hybrid DFT (HSE06) predicts that BaGe2S5 [P31m] has a calculated band-gap energy of 2.51 eV.
r2SCAN+rVV10 gives VTa5S4 [Aem2] a formation energy per atom of -0.85 eV/atom.
DFT (PBEsol) gives Mo3U2Si4 [P21/c] an average volume per atom of 16.2 Å³ per atom.
r2SCAN+U predicts that MnF4 [P-1] (remark: the magnetic order is undecided) has a max. atomic moment of 2.37 μB, a saturation magnetization of 0.00 T and an energy of the lowest non-ferromagnetic order relative to the ferromagnetic state of -3.1 meV per magnetic atom.